DFT results

| Formula | Case | Method | Remark | Result |
|---|---|---|---|---|
| the reaction Al(CH3CH(CH2)CH3)3* → Al(CH3CH(CH2)CH3)2* + CH3CH(CH2)CH3* on Al-terminated θ-CuAl2(001) | - | RPBE//rev-vdW-DF2 | no saddle, as the path falls straight to the products | energy of the proposed path's top relative to the gas-phase reactant 0.78 eV |
| O-deficient site (V_O) with added F close to the a-SiO2/a-InGaZnO4 interface | 0.1 Å into the amorphous SiO2 from interface 2 | DFT-r2SCAN | one site in one model; not checked against measurements | binding energy (positive if bound) relative to a free F atom (charge +1 before and after) 6.99 eV; binding energy (positive if bound) relative to a free F atom (charge 0 before and after) 5.09 eV; binding energy (positive if bound) relative to a free F atom (Fermi level at the CBM of amorphous InGaZnO4) 5.94 eV |